Computed values

Formula, Space group, Functional, Result
tetragonal YZnSi, I4₁md, DFT-r2SCAN, net magnetic moment μ 0.00 μB per atom
cubic K₂CoPdF₆, Fm-3m, r²SCAN+U, density 4.10 g/cm³
CuSn, P-6m2, r²SCAN+rVV10, net magnetic moment μ 0.00 μB per atom
RbLaHf2O6, P4/mmm, r²SCAN+rVV10, energy relative to competing phases 11 meV per atom